Simulation summary

* CuPtLa2Mg4 (Amm2), (010)-oriented surface, film thickness 4.3 Å: r²SCAN+SOC specific surface energy 0.93 J/m^2
* InPd2SrSi (P4/nmm), (100)-oriented surface, film thickness 4.3 Å: DFT-HSE06 (remark: doubtful: it includes the strain energy of another functional's geometry) specific surface energy 0.86 J/m^2
* Al4GaAs2Sb3 (Cm), (010)-oriented surface, film thickness 8.4 Å: DFT-PBEsol specific surface energy 0.65 J/m^2
* SnPd (P6_3/mmc), (10-10)-oriented surface, film thickness 14.1 Å: DFT-HSE06 (remark: doubtful: it includes the strain energy of another functional's geometry) specific surface energy 0.96 J/m^2
* CdAg2SiS3Te (Cm), (010)-oriented surface, film thickness 15.7 Å: r²SCAN+SOC (remark: doubtful: it includes the strain energy of another functional's geometry) specific surface energy 0.35 J/m^2
* InSnSb (R3m), (11-20) surface, 4.2 Å film: r²SCAN+SOC specific surface energy 0.38 J/m^2
* Sc4Ge2O (I4/mmm), (100)-oriented surface, film thickness 6.2 Å: MACE-MPA-0 (machine-learned potential) specific surface energy 1.12 J/m^2
* Nb2AlTiC4 (C2/m), (010)-oriented surface, film thickness 6.2 Å: r²SCAN+SOC specific surface energy 3.21 J/m^2
* Zn6Cu2Mn (C2/m), (010)-oriented surface, film thickness 5.7 Å: vdW-DF-cx (remark: not the ground state; doubtful: it includes the strain energy of another functional's geometry) specific surface energy 1.88 J/m^2
* Fe3CrSb4 (P-3m1), (10-10)-oriented surface, film thickness 10.2 Å: DFT-HSE06 (remark: doubtful: it includes the strain energy of another functional's geometry) specific surface energy 0.40 J/m^2
* Al2Ni2Co (I4/mmm), (001)-oriented surface, film thickness 7.2 Å: DFT (LDA) (remark: doubtful: it includes the strain energy of another functional's geometry) specific surface energy 2.71 J/m^2
* Ni3CoFe (I4mm), (100)-oriented surface, film thickness 3.7 Å: DFT-PBEsol specific surface energy 2.77 J/m^2
* Ga4Cr2Sc (I4/mmm), (101)-oriented surface, film thickness 3.9 Å: r²SCAN+rVV10 (remark: doubtful: it includes the strain energy of another functional's geometry) specific surface energy 1.53 J/m^2
* BaAsF (Cmcm), (001)-oriented surface, film thickness 10.8 Å: DFT (LDA) (remark: doubtful: it includes the strain energy of another functional's geometry) specific surface energy 0.52 J/m^2
* RuTaTi4 (C2/m), (010)-oriented surface, film thickness 11.1 Å: r²SCAN+SOC specific surface energy 2.21 J/m^2
* Ni5Pt6P (Immm), (001)-oriented surface, film thickness 5.7 Å: DFT-r2SCAN specific surface energy 2.28 J/m^2
* Pd4Te (Fdd2), (010)-oriented surface, film thickness 9.9 Å: DFT-r2SCAN (remark: doubtful: it includes the strain energy of another functional's geometry) specific surface energy 1.14 J/m^2
* MnFeNi2 (Pmmm), (110) surface, 8.1 Å film: DFT-PBEsol (remark: not the ground state) specific surface energy 2.47 J/m^2
* Mg2RaS3 (Immm), (010)-oriented surface, film thickness 7.8 Å: DFT-r2SCAN specific surface energy 0.50 J/m^2
* Tl2NaKO2 (Cm), (010)-oriented surface, film thickness 3.5 Å: WC (remark: doubtful: it includes the strain energy of another functional's geometry) specific surface energy 0.38 J/m^2
* Ni (Fm-3m), (111) surface, 6.0 Å film: DFT-r2SCAN (remark: doubtful: it includes the strain energy of another functional's geometry) specific surface energy 2.09 J/m^2; vs measured: Ni (Fm-3m): mean surface energy 2.28 J/m²
* Fe3Ir (R-3m), (0001) surface, 3.4 Å film: DFT-PBEsol specific surface energy 2.73 J/m^2
* Ni3Sc2Si (P6_3/mmc), (10-10)-oriented surface, film thickness 4.3 Å: DFT-PBEsol specific surface energy 1.96 J/m^2
* In2GaAlSe6 (C2/c), (001) surface, 7.9 Å film: DFT (LDA) (remark: doubtful: it includes the strain energy of another functional's geometry) specific surface energy 0.48 J/m^2